DFT results

Q: What does r2SCAN give for ScNiGa5 (P4/mmm)?
A: The D(E) averaged from about 0.2 eV below to about 0.2 eV above E$_{F}$ is 0.334 states/eV per atom, the polycrystalline shear modulus in the Voigt-Reuss-Hill approximation is 49.34 GPa, the Young's modulus (Voigt–Reuss–Hill average) is 126.6 GPa, the C$_{11}$ is 191.9 GPa, the C$_{12}$ is 28.09 GPa and the C$_{13}$ is 65.02 GPa.

Task: estimate the r2SCAN result for Mn3Co4Pb (P4/mmm) (on the lattice of Mn3Co4Ge).
Answer: D(E) averaged from about 0.2 eV below to about 0.2 eV above E$_{F}$ 0.677 states/eV per atom, electron spin polarization in an energy window around E$_{F}$ 74.94 % and largest single-site spin moment (m$_{max}$) 3.208 μB

Task: estimate the optB86b-vdW result for NiS$_{2}$ (#186).
Answer: D(E) averaged from about 0.2 eV below to about 0.2 eV above E$_{F}$ 0.364 states/eV per atom

Q: What does r²SCAN+SOC give for IrPd3 (Pm-3m)?
A: The D(E) averaged from about 0.2 eV below to about 0.2 eV above E$_{F}$ is 1.219 states/eV per atom.

Task: estimate the PBEsol result for ZrRhAl5 (P4/mmm).
Answer: D(E) averaged from about 0.2 eV below to about 0.2 eV above E$_{F}$ 0.327 states/eV per atom, polycrystalline shear modulus in the Voigt-Reuss-Hill approximation 75.52 GPa, Young's modulus (Voigt–Reuss–Hill average) 187.6 GPa, C$_{11}$ 233.6 GPa, C$_{12}$ 47.25 GPa and C$_{13}$ 72.92 GPa

Q: What does optPBE-vdW give for NbTiN$_{2}$ (#166) (lattice parameters set to TiVN$_{2}$ values)?
A: The D(E) averaged from about 0.2 eV below to about 0.2 eV above E$_{F}$ is 0.387 states/eV per atom and the mean Fermi velocity ⟨v$_{F}$⟩ is 7.671 10⁵ m/s.

Task: estimate the optB86b-vdW result for Mo$_{2}$Ru$_{2}$Nb$_{3}$ (#166).
Answer: D(E) averaged from about 0.2 eV below to about 0.2 eV above E$_{F}$ 0.953 states/eV per atom

Task: estimate the r2SCAN result for Ni$_{4}$AuSr (#187).
Answer: D(E) averaged from about 0.2 eV below to about 0.2 eV above E$_{F}$ 0.797 states/eV per atom, electron spin polarization in an energy window around E$_{F}$ -66.18 % and largest single-site spin moment (m$_{max}$) 0.588 μB

Task: estimate the LDA result for IrBa$_{2}$O$_{4}$ (#139).
Answer: D(E) averaged from about 0.2 eV below to about 0.2 eV above E$_{F}$ 0.497 states/eV per atom

Q: What does PBEsol give for CoNbSi (#189)?
A: The D(E) averaged from about 0.2 eV below to about 0.2 eV above E$_{F}$ is 0.494 states/eV per atom.

Q: What does SCAN give for PdPt$_{2}$La$_{3}$Mg$_{3}$ (#189) (under biaxial strain of +1% in the (0001) plane)?
A: The D(E) averaged from about 0.2 eV below to about 0.2 eV above E$_{F}$ is 0.737 states/eV per atom.

Task: estimate the v2-sregTM result for h-Al$_{2}$Ti (+6.75% shear, axes [001] and [010]).
Answer: D(E) averaged from about 0.2 eV below to about 0.2 eV above E$_{F}$ 0.448 states/eV per atom

Q: What does LDA give for VCrP8 (C2) (on the lattice of TiCrP8)?
A: The D(E) averaged from about 0.2 eV below to about 0.2 eV above E$_{F}$ is 0.369 states/eV per atom, the electron spin polarization in an energy window around E$_{F}$ is -11.94 % and the largest single-site spin moment (m$_{max}$) is 0.406 μB.

Task: estimate the LDA result for Co5Ir (P4/mmm).
Answer: D(E) averaged from about 0.2 eV below to about 0.2 eV above E$_{F}$ 1.408 states/eV per atom, electron spin polarization in an energy window around E$_{F}$ -38.42 % and largest single-site spin moment (m$_{max}$) 1.631 μB

Task: estimate the PBEsol result for Al$_{2}$Fe$_{3}$Si (#164).
Answer: D(E) averaged from about 0.2 eV below to about 0.2 eV above E$_{F}$ 0.915 states/eV per atom, electron spin polarization in an energy window around E$_{F}$ -34.98 %, largest single-site spin moment (m$_{max}$) 0.366 μB, MCA energy (positive for easy-axis anisotropy) 0.000 meV/atom, MAE per unit volume (positive for easy-axis anisotropy) -0.005 MJ/m³ and μ$_{orb}$ of the most magnetic element 0.018 μB

Task: estimate the SCAN result for CsCl-type RuV (at 16 GPa).
Answer: D(E) averaged from about 0.2 eV below to about 0.2 eV above E$_{F}$ 1.380 states/eV per atom and mean Fermi velocity ⟨v$_{F}$⟩ 3.605 10⁵ m/s

Q: What does r2SCAN give for Au$_{6}$MnHf (#12)?
A: The D(E) averaged from about 0.2 eV below to about 0.2 eV above E$_{F}$ is 0.340 states/eV per atom, the electron spin polarization in an energy window around E$_{F}$ is -8.86 %, the polycrystalline shear modulus in the Voigt-Reuss-Hill approximation is 38.42 GPa, the Young's modulus (Voigt–Reuss–Hill average) is 106.3 GPa, the largest single-site spin moment (m$_{max}$) is 4.448 μB and the Voigt-Reuss-Hill Poisson ratio ν$_{VRH}$ is 0.383.

Task: estimate the PBEsol result for HfV4Mo (Cmmm).
Answer: D(E) averaged from about 0.2 eV below to about 0.2 eV above E$_{F}$ 1.240 states/eV per atom, polycrystalline shear modulus in the Voigt-Reuss-Hill approximation 62.35 GPa, Young's modulus (Voigt–Reuss–Hill average) 167.8 GPa, Voigt-Reuss-Hill Poisson ratio ν$_{VRH}$ 0.345, isotropic aggregate V$_{P}$ 5.412 km/s and isotropic aggregate V$_{S}$ 2.630 km/s

Q: What does optB86b-vdW give for Ni$_{2}$Ca$_{3}$Sr$_{2}$ (#12) (lattice parameters set to Sr$_{2}$Ca$_{3}$Pt$_{2}$ values)?
A: The D(E) averaged from about 0.2 eV below to about 0.2 eV above E$_{F}$ is 0.493 states/eV per atom.

Q: What does r2SCAN give for PdV$_{5}$TiTa (#71)?
A: The D(E) averaged from about 0.2 eV below to about 0.2 eV above E$_{F}$ is 1.417 states/eV per atom.

Q: What does r2SCAN give for AlCu$_{5}$Ru (#160)?
A: The D(E) averaged from about 0.2 eV below to about 0.2 eV above E$_{F}$ is 0.579 states/eV per atom.

Task: estimate the MS-B86bl result for Cr$_{3}$Ta$_{2}$ (#139) (lattice parameters set to V$_{2}$Cr$_{3}$ values).
Answer: D(E) averaged from about 0.2 eV below to about 0.2 eV above E$_{F}$ 0.538 states/eV per atom

Task: estimate the HISS result for SnTi$_{5}$ (#65) (remark: doubtful: the average over energy may be far from the value at the Fermi level itself, and can even change the other way).
Answer: D(E) averaged from about 0.2 eV below to about 0.2 eV above E$_{F}$ 0.439 states/eV per atom

Q: What does r2SCAN give for Co4Rh (I4/m)?
A: The D(E) averaged from about 0.2 eV below to about 0.2 eV above E$_{F}$ is 0.791 states/eV per atom, the electron spin polarization in an energy window around E$_{F}$ is -64.43 % and the largest single-site spin moment (m$_{max}$) is 1.976 μB.